Within DFT (r2SCAN), KMoO2 (space group No. 2) is found to have a crystallographic density Dx of 5.32 g/cc, an energy relative to the most stable decomposition products of 247 meV atom⁻¹ and a cohesive energy Ec of 4.79 eV/atom.
Within r2SCAN+rVV10, AuZn2Bi (space group No. 8) (non-spin-polarized) is found to have a heat of formation of -0.12 eV/atom.
Within DFT (r2SCAN), Ba2MoN2 (space group No. 82) (remark: the magnetic order is undecided) is found to have a largest local moment of 0.11 Bohr magnetons, a magnetic polarization J of 0.01 T and an absolute value of the spin polarization at EF of 19 %.
Within r2SCAN+rVV10, HgBeTe2 (space group No. 84) is found to have a net magnetic moment μ of 0.00 μB/atom.
CaCoSi (space group P4/nmm) was studied in DFT (r2SCAN), where its shear modulus equals 46 GPa and its Young's modulus equals 112 GPa.
Within DFT (r2SCAN), AuInHfF6 (space group No. 69) is found to have a net magnetic moment μ of 0.00 μB/atom.
Sc3Ge2 (space group No. 140) was studied in DFT (r2SCAN) (remark: the magnetic order is undecided), where its largest local moment equals 0.34 Bohr magnetons, its magnetic polarization J equals 0.11 T, its absolute value of the spin polarization at EF equals 60 % and its energy change from FM to the most stable non-FM ordering equals 4 meV per magnetic atom.
Within PBEsol+DMFT at 600 K, Sr2MnZrO6 (space group No. 225) is found to have a minimum of the magnetic-ion character at the VBM and at the CBM (DMFT, 0 if gapless or if the gap is set by a wide band) of 64 % and a DMFT lasting moment m averaged over the Mn sites of 2.96 Bohr magnetons.